Relaxed structures from a DFT study of interstitial O near the interface of orthorhombic Hf0.5Zr0.5O2(100) on amorphous Al2O3

They can include metastable forms and reference structures, such as a clean host or a free molecule. Learned potentials proposed many of the starting structures, and made any amorphous part.

A periodic cell (Al54Hf25O182Zr25, charge +1, net moment 1 μB), relaxed in r2SCAN:
286
Lattice="11.3069 0 0 0.0483 11.343 0 0 0 24.4208" pbc="T T T"
O 7.106 3.957 0.025
O 6.198 1.59 0.075
O 8.61 6.13 0.149
O 3.611 8.184 0.099
O 7.495 8.719 0.123
O 4.485 10.774 0.088
O 1.386 3.413 0.164
O 4.689 4.48 0.21
O 10.07 10.094 0.37
O 8.996 2.184 0.502
O 11.121 6.46 0.508
O 1.811 10.989 0.516
Zr 6.423 11.085 0.925
Zr 4.131 6.385 1.04
Zr 1.903 1.649 1.131
Zr 8.857 4.256 1.133
Zr 11.086 8.334 1.217
Hf 5.535 3.034 1.441
Hf 1.062 5.07 1.403
Hf 3.243 9.729 1.448
Hf 9.865 0.62 1.536
Hf 7.533 7.215 1.494
O 3.782 1.815 1.795
O 8.163 10.946 1.965
O 10.639 4.043 2.07
O 1.538 8.59 2.054
O 5.918 6.163 2.223
O 9.43 7.917 2.406
O 0.401 1.13 2.49
O 7.301 3.403 2.549
O 2.783 5.63 2.513
O 5.082 10.2 2.458
O 6.06 1.206 2.69
O 3.856 7.988 2.717
O 1.621 3.383 2.77
O 8.358 5.668 2.789
O 10.573 10.254 2.842
O 0.361 6.395 3.099
O 7.085 8.532 3.108
O 2.632 10.932 3.114
O 9.383 1.749 3.22
O 4.868 3.928 3.207
Zr 4.343 0.63 3.704
Zr 8.796 9.652 3.692
Zr 11.131 2.887 3.77
Zr 6.584 5.115 3.85
Zr 2.097 7.423 3.771
Hf 7.545 1.831 4.062
Hf 3.059 4.071 4.087
Hf 9.867 6.362 4.063
Hf 5.312 8.643 4.069
Hf 0.787 10.894 4.079
O 3.163 2.01 4.617
O 0.933 8.858 4.641
O 7.702 11.1 4.625
O 9.98 4.329 4.66
O 5.432 6.597 4.696
O 0.13 1.272 5.13
O 2.399 5.806 5.117
O 9.197 8.085 5.082
O 4.668 10.374 5.099
O 6.923 3.517 5.183
O 5.791 1.283 5.367
O 1.292 3.542 5.39
O 8.073 5.827 5.395
O 3.534 8.107 5.356
O 10.342 10.365 5.421
O 8.824 2.008 5.834
O 4.331 4.266 5.838
O 11.11 6.554 5.81
O 6.604 8.835 5.816
O 2.061 11.081 5.823
Zr 1.941 1.785 6.389
Zr 8.735 4.069 6.409
Zr 4.207 6.33 6.376
Zr 10.972 8.621 6.389
Zr 6.507 10.883 6.38
Hf 9.97 0.602 6.717
Hf 5.479 2.846 6.735
Hf 0.948 5.126 6.702
Hf 7.746 7.41 6.72
Hf 3.213 9.688 6.682
O 3.775 1.673 7.289
O 10.572 3.973 7.302
O 6.05 6.292 7.286
O 1.499 8.57 7.282
O 8.309 10.815 7.324
O 0.456 1.083 7.742
O 2.713 5.623 7.714
O 5.002 10.166 7.749
O 7.244 3.389 7.767
O 9.492 7.939 7.762
O 3.827 7.912 7.935
O 6.125 1.121 8.05
O 1.608 3.364 8.033
O 8.416 5.656 8.011
O 10.64 10.19 8.039
O 0.36 6.268 8.448
O 9.402 1.754 8.486
O 4.89 3.94 8.487
O 7.137 8.561 8.504
O 2.685 10.761 8.498
Zr 11.122 2.835 9.049
Zr 6.601 5.118 9.038
Zr 2.067 7.362 8.992
Zr 4.368 0.554 9.051
Zr 8.852 9.713 9.113
Hf 5.254 8.545 9.22
Hf 3.082 4.003 9.342
Hf 9.872 6.339 9.344
Hf 0.823 10.81 9.285
Hf 7.604 1.841 9.391
O 5.271 6.459 9.797
O 3.178 1.957 9.908
O 0.932 8.811 9.912
O 10.077 4.318 9.992
O 7.699 11.202 9.983
O 0.195 1.157 10.334
O 2.413 5.72 10.254
O 6.999 3.545 10.374
O 9.35 8.039 10.401
O 4.91 10.243 10.476
O 8.096 5.792 10.604
O 3.502 8.07 10.615
O 1.32 3.458 10.71
O 10.283 10.412 10.659
O 5.67 1.38 10.76
O 6.551 8.141 10.894
O 8.879 1.985 11.176
O 4.336 4.246 11.224
O 11.129 6.581 11.208
O 2.214 10.914 11.17
O 7.365 9.165 11.354
Zr 1.896 1.544 11.536
Zr 4.076 6.28 11.604
Zr 8.665 4.059 11.678
Zr 11.1 8.742 11.652
Zr 6.513 11.055 11.784
Hf 0.834 5.037 11.889
Hf 8.081 7.244 12.072
Hf 3.459 9.532 12.098
Hf 10.041 0.612 12.21
Hf 5.32 2.811 12.255
O 5.992 6.705 12.416
O 10.501 4.092 12.639
O 2.373 5.939 12.738
O 3.421 1.996 12.772
O 1.562 8.542 12.781
O 8.462 10.797 12.817
O 0.419 1.641 12.968
O 7.101 3.419 13.009
O 5.3 9.792 13.112
O 11.183 10.366 13.092
O 8.446 5.64 13.217
O 9.735 8.1 13.164
O 6.073 1.002 13.3
O 3.883 7.706 13.379
O 9.431 2.029 13.916
O 1.382 3.902 13.921
Al 5.671 7.823 13.904
O 7.441 8.193 13.884
O 2.939 10.44 13.893
Al 10.993 2.991 13.973
O 4.421 3.821 14.126
Al 2.139 7.176 14.051
Al 8.661 9.524 14.113
Al 2.891 2.918 14.197
Al 1.252 9.939 14.192
Al 7.927 2.773 14.415
O 0.343 6.398 14.494
Al 7.725 5.767 14.84
O 5.952 6.091 14.777
Al 10.225 7.39 14.795
Al 6.409 0.37 14.911
Al 4.208 9.973 15.075
Al 4.487 5.189 15.201
O 2.789 5.85 15.347
O 1.636 8.452 15.282
O 7.741 10.536 15.303
Al 0.983 4.983 15.421
O 10.049 9.097 15.408
O 7.022 1.844 15.549
O 8.094 4.16 15.506
O 5.271 8.547 15.489
O 2.34 2.144 15.574
O 10.82 3.885 15.61
O 0.804 11.006 15.626
O 5.002 0.016 15.833
O 8.97 6.634 15.79
Al 1.648 0.943 16.532
O 3.233 9.968 16.569
Al 11.029 10.015 16.589
Al 9.406 3.982 16.717
O 4.462 4.891 16.948
Al 6.123 8.164 17.014
Al 2.218 8.653 16.967
Al 8.21 10.31 16.994
Al 7.344 2.011 17.245
O 1.193 5.256 17.231
O 9.09 2.333 17.346
O 6.66 6.458 17.391
O 7.859 8.636 17.357
O 9.812 10.916 17.444
Al 2.949 5.68 17.49
Al 4.333 11.04 17.527
Al 8.576 6.904 17.707
O 7.284 0.306 17.761
O 0.448 1.39 17.771
O 3.127 7.403 17.765
O 0.723 9.196 17.805
O 2.794 0.689 17.871
Al 5.95 4.868 17.917
O 5.355 9.45 17.923
O 6.435 3.217 17.981
O 9.002 5.095 18.022
Al 10.096 1.178 18.295
O 10.35 7.174 18.269
Al 0.242 5.881 18.608
O 5.055 0.297 19.043
Al 1.635 1.123 19.186
O 3.126 5.374 19.304
Al 0.05 8.366 19.307
Al 6.899 0.128 19.475
O 1.241 7.041 19.48
Al 5.013 9.265 19.614
O 1.68 2.88 19.743
O 5.854 4.979 19.675
O 7.985 6.838 19.712
O 10.215 2.161 19.814
O 10.872 4.778 19.798
Al 3.078 7.273 19.766
O 3.229 9.238 19.836
O 5.007 7.521 19.86
O 8.82 0.22 19.952
Al 9.053 5.157 19.967
O 0.524 11.208 19.971
O 9.825 8.929 20.135
Al 3.063 3.906 20.242
O 4.452 2.849 20.308
O 8.119 3.727 20.318
Al 6.311 6.491 20.347
O 6.828 1.64 20.38
Al 0.101 3.246 20.435
Al 6.274 3.394 20.43
O 6.453 10.03 20.358
O 2.744 0.579 20.529
Al 4.424 1.102 20.463
Al 8.612 2.014 20.645
Al 2.055 10.266 20.748
Al 10.255 10.612 20.661
O 0.821 8.966 20.973
Al 8.906 7.722 21.144
O 9.31 6.016 21.571
O 3.041 7.191 21.793
O 2.524 4.313 21.934
O 5.001 0.312 21.968
O 0.224 2.782 22.137
O 6.416 6.275 22.079
O 7.742 8.72 22.051
Al 6.323 10.314 22.106
O 6.207 3.535 22.255
O 8.732 2.076 22.413
O 0.465 6.367 22.431
Al 0.274 8.125 22.407
O 2.779 10.115 22.418
O 10.283 10.594 22.408
O 5.293 8.912 22.548
Al 2.127 5.92 22.633
Al 3.59 8.571 22.796
Al 1.804 2.999 22.919
O 9.87 8.008 22.904
Al 3.64 0.152 23.112
Al 6.581 7.796 23.116
Al 10.054 6.016 23.292
O 2.741 1.618 23.395
Al 7.251 2.498 23.352
Al 10.186 2.48 23.425
Al 6.043 4.987 23.389
Al 8.844 9.6 23.404
O 7.439 10.893 23.375
O 10.034 4.238 23.773
O 0.815 8.952 23.827
Al 0.247 10.692 23.812
O 11.152 1.106 24.229
O 5.912 6.692 24.333
O 2.408 5.843 24.364

A periodic cell (Al54Hf25O182Zr25, charge +1, net moment 1 μB), relaxed in r2SCAN:
286
Lattice="11.3069 0 0 0.0483 11.343 0 0 0 24.4208" pbc="T T T"
O 7.106 3.958 0.026
O 6.199 1.59 0.075
O 8.61 6.131 0.149
O 3.612 8.185 0.099
O 7.495 8.72 0.123
O 4.485 10.774 0.087
O 1.387 3.413 0.164
O 4.689 4.481 0.21
O 10.07 10.096 0.37
O 8.996 2.185 0.501
O 11.121 6.462 0.507
O 1.812 10.991 0.515
Zr 6.423 11.085 0.925
Zr 4.131 6.385 1.039
Zr 1.903 1.65 1.132
Zr 8.857 4.257 1.133
Zr 11.086 8.335 1.217
Hf 5.535 3.035 1.441
Hf 1.062 5.071 1.403
Hf 3.243 9.73 1.447
Hf 9.866 0.621 1.536
Hf 7.533 7.216 1.494
O 3.783 1.815 1.795
O 8.164 10.947 1.965
O 10.64 4.043 2.069
O 1.538 8.591 2.054
O 5.918 6.164 2.223
O 9.43 7.918 2.405
O 0.401 1.131 2.49
O 7.301 3.403 2.549
O 2.783 5.631 2.513
O 5.082 10.201 2.457
O 6.06 1.206 2.69
O 3.856 7.988 2.717
O 1.621 3.384 2.77
O 8.358 5.668 2.789
O 10.573 10.255 2.842
O 0.361 6.395 3.099
O 7.086 8.533 3.108
O 2.632 10.933 3.114
O 9.383 1.749 3.22
O 4.868 3.929 3.207
Zr 4.343 0.63 3.704
Zr 8.797 9.652 3.692
Zr 11.132 2.887 3.77
Zr 6.585 5.115 3.85
Zr 2.098 7.424 3.771
Hf 7.545 1.832 4.062
Hf 3.06 4.072 4.087
Hf 9.868 6.363 4.063
Hf 5.312 8.643 4.069
Hf 0.788 10.894 4.079
O 3.163 2.01 4.617
O 0.933 8.858 4.641
O 7.702 11.1 4.625
O 9.98 4.33 4.659
O 5.432 6.597 4.696
O 0.13 1.272 5.129
O 2.399 5.806 5.116
O 9.197 8.086 5.082
O 4.668 10.374 5.099
O 6.923 3.518 5.183
O 5.791 1.283 5.367
O 1.292 3.542 5.39
O 8.073 5.828 5.395
O 3.534 8.108 5.355
O 10.341 10.365 5.42
O 8.824 2.008 5.834
O 4.33 4.266 5.838
O 11.11 6.555 5.809
O 6.604 8.835 5.816
O 2.061 11.081 5.823
Zr 1.941 1.785 6.389
Zr 8.735 4.07 6.409
Zr 4.207 6.331 6.375
Zr 10.972 8.621 6.389
Zr 6.506 10.883 6.38
Hf 9.971 0.603 6.716
Hf 5.479 2.846 6.735
Hf 0.948 5.126 6.702
Hf 7.746 7.41 6.72
Hf 3.213 9.689 6.681
O 3.775 1.673 7.289
O 10.572 3.973 7.301
O 6.05 6.291 7.286
O 1.499 8.57 7.282
O 8.31 10.816 7.324
O 0.456 1.083 7.742
O 2.713 5.623 7.714
O 5.002 10.166 7.749
O 7.244 3.389 7.767
O 9.492 7.94 7.762
O 3.826 7.912 7.935
O 6.125 1.121 8.05
O 1.608 3.364 8.033
O 8.416 5.657 8.011
O 10.64 10.191 8.038
O 0.359 6.268 8.448
O 9.402 1.754 8.486
O 4.889 3.94 8.487
O 7.137 8.561 8.504
O 2.685 10.76 8.499
Zr 11.122 2.835 9.048
Zr 6.601 5.118 9.038
Zr 2.067 7.362 8.992
Zr 4.367 0.555 9.051
Zr 8.852 9.714 9.112
Hf 5.254 8.546 9.22
Hf 3.081 4.004 9.342
Hf 9.872 6.34 9.345
Hf 0.823 10.811 9.286
Hf 7.604 1.84 9.391
O 5.271 6.46 9.796
O 3.177 1.957 9.907
O 0.931 8.811 9.912
O 10.076 4.317 9.991
O 7.699 11.201 9.984
O 0.195 1.157 10.334
O 2.413 5.721 10.254
O 6.999 3.545 10.374
O 9.348 8.04 10.401
O 4.91 10.243 10.477
O 8.096 5.791 10.605
O 3.502 8.071 10.615
O 1.32 3.458 10.71
O 10.283 10.412 10.658
O 5.669 1.38 10.76
O 6.553 8.144 10.893
O 8.878 1.985 11.176
O 4.336 4.247 11.224
O 11.128 6.58 11.208
O 2.214 10.915 11.169
O 7.363 9.165 11.359
Zr 1.897 1.544 11.536
Zr 4.077 6.281 11.604
Zr 8.665 4.059 11.678
Zr 11.099 8.742 11.652
Zr 6.513 11.057 11.784
Hf 0.835 5.038 11.89
Hf 8.08 7.243 12.073
Hf 3.458 9.533 12.099
Hf 10.04 0.611 12.21
Hf 5.321 2.812 12.255
O 5.992 6.706 12.415
O 10.501 4.091 12.639
O 2.374 5.939 12.739
O 3.422 1.995 12.772
O 1.562 8.541 12.78
O 8.462 10.797 12.817
O 0.419 1.641 12.968
O 7.101 3.421 13.01
O 5.296 9.799 13.116
O 11.182 10.365 13.092
O 8.446 5.64 13.218
O 9.734 8.099 13.164
O 6.076 1.005 13.3
O 3.883 7.707 13.38
O 9.431 2.029 13.915
O 1.383 3.902 13.921
Al 5.671 7.818 13.907
O 7.439 8.194 13.884
O 2.936 10.441 13.892
Al 10.994 2.99 13.973
O 4.421 3.819 14.127
Al 2.139 7.176 14.051
Al 8.66 9.524 14.113
Al 2.891 2.916 14.198
Al 1.251 9.939 14.192
Al 7.927 2.773 14.415
O 0.343 6.397 14.493
Al 7.726 5.765 14.841
O 5.953 6.089 14.779
Al 10.226 7.389 14.795
Al 6.41 0.371 14.911
Al 4.211 9.974 15.07
Al 4.487 5.187 15.202
O 2.789 5.85 15.348
O 1.635 8.451 15.282
O 7.741 10.537 15.302
Al 0.983 4.982 15.421
O 10.049 9.096 15.407
O 7.023 1.844 15.549
O 8.096 4.158 15.508
O 5.272 8.546 15.489
O 2.338 2.143 15.575
O 10.822 3.883 15.611
O 0.803 11.005 15.626
O 5.003 0.017 15.832
O 8.971 6.634 15.79
Al 1.645 0.942 16.533
O 3.234 9.968 16.565
Al 11.028 10.014 16.589
Al 9.408 3.98 16.719
O 4.462 4.89 16.948
Al 6.123 8.164 17.015
Al 2.219 8.655 16.965
Al 8.209 10.31 16.994
Al 7.345 2.011 17.245
O 1.193 5.256 17.231
O 9.09 2.332 17.349
O 6.661 6.458 17.392
O 7.858 8.635 17.357
O 9.811 10.914 17.444
Al 2.949 5.681 17.488
Al 4.332 11.04 17.525
Al 8.577 6.904 17.706
O 7.282 0.306 17.759
O 0.445 1.387 17.773
O 3.127 7.404 17.764
O 0.724 9.197 17.805
O 2.793 0.688 17.871
Al 5.95 4.868 17.918
O 5.355 9.451 17.922
O 6.436 3.217 17.982
O 9.004 5.095 18.022
Al 10.094 1.173 18.302
O 10.35 7.176 18.269
Al 0.242 5.883 18.608
O 5.054 0.296 19.044
Al 1.635 1.125 19.186
O 3.126 5.375 19.303
Al 0.05 8.368 19.306
Al 6.899 0.13 19.474
O 1.242 7.043 19.48
Al 5.014 9.267 19.614
O 1.681 2.882 19.742
O 5.853 4.979 19.676
O 7.985 6.838 19.712
O 10.217 2.165 19.816
O 10.874 4.781 19.799
Al 3.079 7.275 19.765
O 3.23 9.24 19.836
O 8.826 0.224 19.945
O 5.008 7.522 19.86
Al 9.054 5.159 19.968
O 0.524 11.208 19.972
O 9.826 8.93 20.135
Al 3.065 3.907 20.241
O 4.453 2.85 20.307
O 8.119 3.73 20.319
Al 6.311 6.492 20.346
O 6.832 1.641 20.379
Al 0.103 3.249 20.436
Al 6.275 3.394 20.431
O 6.455 10.032 20.358
O 2.743 0.581 20.529
Al 4.423 1.102 20.463
Al 8.614 2.017 20.644
Al 2.055 10.267 20.748
Al 10.257 10.612 20.661
O 0.821 8.968 20.973
Al 8.906 7.723 21.144
O 9.311 6.017 21.572
O 3.042 7.192 21.793
O 2.526 4.315 21.934
O 5.001 0.312 21.967
O 0.227 2.784 22.137
O 6.416 6.276 22.079
O 7.742 8.721 22.051
Al 6.323 10.315 22.106
O 6.209 3.535 22.255
O 8.734 2.077 22.412
O 0.465 6.368 22.431
Al 0.275 8.126 22.407
O 2.779 10.116 22.417
O 10.282 10.595 22.408
O 5.294 8.913 22.547
Al 2.127 5.921 22.632
Al 3.591 8.572 22.795
Al 1.806 3.001 22.919
O 9.87 8.009 22.905
Al 3.641 0.153 23.112
Al 6.581 7.796 23.116
Al 10.055 6.017 23.292
O 2.743 1.619 23.395
Al 7.253 2.499 23.353
Al 10.188 2.481 23.425
Al 6.044 4.987 23.389
Al 8.845 9.601 23.404
O 7.44 10.894 23.374
O 10.034 4.239 23.773
O 0.815 8.953 23.827
Al 0.248 10.694 23.812
O 11.152 1.108 24.229
O 5.912 6.693 24.333
O 2.408 5.844 24.364

A periodic cell (Al54Hf25O182Zr25, charge +1, net moment 1 μB), relaxed in r2SCAN:
286
Lattice="11.3069 0 0 0.0483 11.343 0 0 0 24.4208" pbc="T T T"
O 7.112 3.966 0.016
O 6.192 1.601 0.073
O 3.617 8.18 0.109
O 7.519 8.696 0.119
O 4.486 10.782 0.095
O 1.376 3.407 0.154
O 4.688 4.489 0.215
O 8.646 6.119 0.168
O 10.077 10.085 0.377
O 9.006 2.167 0.518
O 11.117 6.452 0.496
O 1.808 10.977 0.53
Zr 6.429 11.098 0.935
Zr 1.909 1.646 1.125
Zr 8.864 4.223 1.148
Zr 4.142 6.389 1.056
Zr 11.097 8.363 1.248
Hf 5.534 3.036 1.448
Hf 1.078 5.051 1.425
Hf 9.881 0.608 1.542
Hf 7.542 7.212 1.508
Hf 3.258 9.73 1.456
O 3.787 1.814 1.794
O 8.176 10.937 1.971
O 10.652 4.037 2.075
O 1.557 8.583 2.062
O 5.927 6.156 2.226
O 9.443 7.903 2.411
O 0.418 1.119 2.495
O 7.31 3.393 2.546
O 2.803 5.621 2.525
O 5.099 10.196 2.466
O 6.069 1.204 2.687
O 3.872 7.983 2.726
O 1.636 3.38 2.769
O 8.368 5.657 2.785
O 10.601 10.225 2.839
O 0.377 6.391 3.088
O 7.104 8.521 3.112
O 2.655 10.918 3.126
O 9.401 1.741 3.223
O 4.882 3.92 3.213
Zr 4.36 0.622 3.716
Zr 8.815 9.646 3.704
Zr 11.155 2.872 3.778
Zr 2.123 7.41 3.786
Zr 6.595 5.111 3.862
Hf 7.561 1.822 4.065
Hf 3.078 4.064 4.107
Hf 9.882 6.352 4.065
Hf 5.331 8.636 4.087
Hf 0.815 10.878 4.091
O 3.175 1.997 4.62
O 0.952 8.841 4.643
O 7.715 11.095 4.621
O 10.007 4.319 4.652
O 5.446 6.594 4.694
O 0.154 1.256 5.134
O 2.416 5.8 5.123
O 9.223 8.078 5.089
O 4.693 10.37 5.125
O 6.946 3.509 5.181
O 5.802 1.281 5.362
O 1.314 3.528 5.395
O 8.101 5.817 5.374
O 3.562 8.101 5.377
O 10.363 10.353 5.413
O 8.844 1.994 5.83
O 4.353 4.263 5.832
O 11.131 6.543 5.804
O 6.627 8.828 5.811
O 2.091 11.053 5.837
Zr 1.954 1.759 6.398
Zr 8.765 4.062 6.4
Zr 4.235 6.335 6.41
Zr 11.015 8.613 6.391
Zr 6.519 10.882 6.386
Hf 9.993 0.592 6.719
Hf 5.508 2.851 6.737
Hf 0.967 5.121 6.711
Hf 7.775 7.403 6.711
Hf 3.273 9.669 6.734
O 6.103 6.22 7.243
O 3.788 1.709 7.309
O 10.588 3.949 7.292
O 1.555 8.536 7.28
O 8.335 10.785 7.302
O 2.739 5.62 7.705
O 0.467 1.074 7.753
O 7.282 3.381 7.771
O 9.538 7.927 7.767
O 5.066 10.167 7.806
O 6.159 1.122 8.027
O 1.586 3.343 8.032
O 8.481 5.648 7.98
O 3.92 7.925 8.002
O 10.679 10.176 8.019
O 0.395 6.261 8.443
O 9.407 1.714 8.493
O 4.914 3.953 8.474
O 7.181 8.482 8.476
O 2.702 10.757 8.496
Zr 4.404 0.53 9.05
Zr 6.678 5.115 8.992
Zr 2.124 7.385 8.995
Zr 11.101 2.831 9.072
Zr 8.88 9.696 9.066
Hf 3.088 3.884 9.297
Hf 9.921 6.362 9.344
Hf 0.842 10.825 9.3
Hf 7.608 1.818 9.422
Hf 5.393 8.562 9.411
O 5.373 6.505 9.781
O 3.146 1.879 9.909
O 0.931 8.802 9.893
O 10.051 4.334 9.96
O 7.706 11.117 9.969
O 2.417 5.641 10.212
O 0.197 1.177 10.35
O 7.017 3.564 10.365
O 9.367 8.098 10.426
O 8.118 5.872 10.543
O 4.768 10.282 10.525
O 10.319 10.43 10.629
O 5.743 1.31 10.708
O 3.479 8.024 10.672
O 1.325 3.462 10.766
O 4.312 4.069 11.122
O 6.783 8.773 11.067
O 8.892 2.002 11.156
O 11.182 6.59 11.2
O 2.124 10.886 11.193
Zr 4.057 6.059 11.409
Zr 1.895 1.533 11.584
Zr 8.669 4.137 11.666
Zr 11.126 8.771 11.656
Zr 6.534 10.819 11.727
Hf 8.056 7.418 11.949
Hf 0.913 5.085 11.952
O 6.165 6.237 12.141
Hf 10.024 0.617 12.175
Hf 5.384 2.687 12.216
Hf 3.391 9.538 12.162
O 5.271 7.255 12.527
O 10.52 4.133 12.609
O 8.461 10.664 12.699
O 3.454 1.995 12.789
O 2.513 6.093 12.764
O 1.546 8.57 12.819
O 0.398 1.643 12.976
O 7.109 3.418 12.97
O 8.426 5.718 13.119
O 11.132 10.386 13.111
O 6.14 0.929 13.206
O 9.745 8.112 13.157
O 5.244 9.845 13.204
O 7.415 8.224 13.778
O 9.411 2.031 13.884
Al 10.972 3.009 13.933
O 1.414 3.941 13.861
O 2.836 10.607 13.869
O 4.443 3.891 14.096
Al 5.66 7.983 14.124
O 3.72 8.175 14.063
Al 8.67 9.527 14.101
Al 2.938 2.967 14.189
Al 2.118 7.268 14.151
Al 1.2 10.036 14.217
Al 7.899 2.761 14.385
O 0.362 6.386 14.448
Al 7.725 5.823 14.749
O 5.952 6.199 14.781
Al 10.272 7.431 14.793
Al 6.343 0.334 14.863
Al 4.139 9.882 14.999
Al 4.501 5.252 15.184
O 7.767 10.583 15.261
O 8.074 4.199 15.418
Al 0.998 4.974 15.409
O 2.763 5.858 15.385
O 1.36 8.522 15.36
O 9.989 9.132 15.433
O 6.955 1.838 15.498
O 2.335 2.278 15.6
O 10.816 3.903 15.556
O 5.543 8.756 15.645
O 0.767 11.092 15.648
O 8.979 6.656 15.747
O 4.925 0.01 15.782
Al 1.657 1.02 16.505
O 3.231 9.879 16.534
Al 9.375 4.037 16.637
Al 11.048 10.014 16.592
O 4.487 4.947 16.935
Al 2.152 8.651 16.99
Al 8.256 10.342 16.952
Al 6.201 8.223 17.147
Al 7.316 2.012 17.191
O 9.072 2.371 17.225
O 1.169 5.236 17.23
O 6.694 6.501 17.443
O 7.928 8.686 17.433
O 9.847 10.972 17.442
Al 2.935 5.67 17.472
Al 4.325 10.999 17.482
Al 8.597 6.915 17.695
O 7.323 0.32 17.754
O 2.763 0.625 17.831
O 0.484 1.494 17.756
O 3.05 7.391 17.785
O 6.458 3.249 17.935
Al 5.97 4.898 17.905
O 0.699 9.228 17.868
O 8.994 5.099 17.991
O 5.325 9.457 18.011
Al 10.126 1.276 18.149
O 10.356 7.161 18.267
Al 0.229 5.853 18.615
O 5.056 0.364 18.97
Al 1.643 1.095 19.173
O 3.099 5.351 19.295
Al 0.037 8.351 19.333
Al 6.868 0.114 19.459
O 1.204 7.004 19.529
O 5.852 4.976 19.666
O 7.986 6.822 19.736
Al 4.959 9.231 19.676
O 10.142 2.1 19.752
O 1.655 2.845 19.765
O 10.841 4.728 19.782
Al 3.041 7.244 19.771
O 4.977 7.487 19.881
O 3.189 9.2 19.872
Al 9.033 5.137 19.955
O 0.516 11.217 19.993
O 8.7 0.152 20.102
O 9.82 8.915 20.148
Al 3.026 3.892 20.245
O 4.426 2.858 20.31
O 8.104 3.705 20.319
Al 4.447 1.104 20.434
O 6.766 1.646 20.366
Al 0.046 3.178 20.401
Al 6.246 3.397 20.426
Al 6.305 6.481 20.351
O 6.373 10.046 20.375
O 2.768 0.55 20.499
Al 8.557 1.958 20.644
Al 10.219 10.617 20.661
Al 2.033 10.264 20.758
O 0.812 8.956 20.991
Al 8.898 7.713 21.153
O 9.316 5.991 21.573
O 3.029 7.173 21.819
O 2.49 4.3 21.942
O 4.995 0.33 21.975
O 7.731 8.731 22.043
O 0.179 2.741 22.113
O 6.42 6.28 22.086
Al 6.314 10.328 22.117
O 6.179 3.551 22.251
O 8.697 2.072 22.416
Al 0.258 8.121 22.416
O 2.764 10.117 22.432
O 10.291 10.576 22.418
O 0.451 6.355 22.457
O 5.281 8.916 22.559
Al 2.118 5.902 22.651
Al 3.576 8.567 22.802
Al 1.759 2.974 22.902
O 9.853 7.992 22.897
Al 3.638 0.154 23.109
Al 6.578 7.806 23.118
Al 7.215 2.512 23.332
Al 10.054 5.99 23.289
O 2.711 1.604 23.389
Al 10.159 2.457 23.422
Al 6.037 4.996 23.391
Al 8.845 9.594 23.402
O 7.43 10.884 23.399
O 10.028 4.216 23.774
O 0.807 8.931 23.843
Al 0.254 10.684 23.81
O 11.151 1.096 24.228
O 5.93 6.692 24.341
O 2.397 5.844 24.387
